Formula, Functional, Remark, Thermochemical threshold energy at 0 K [eV]
gas-phase dissociative ionization e⁻ + RhMe(CO) → Rh(CO) + CH3⁺ + 2 e⁻, PBE0-D3(BJ)//ωB97X-D3(BJ), not checked against measurements, 12.26